DFT results

| Crystal | Space group | Method | Energy of mixing from K4AuCl3 and Cs4AuCl3 in the Pm-3m structure [meV/atom] | Poisson's ratio (Hill average) | Longitudinal speed of sound in a polycrystal [km/s] | Transverse speed of sound in a polycrystal [km/s] | Elastic Debye temperature [K] |
|---|---|---|---|---|---|---|---|
| cubic CsK3AuCl3 | Pm-3m | LDA | 35.56 | 0.312 | 2.999 | 1.568 | 163.6 |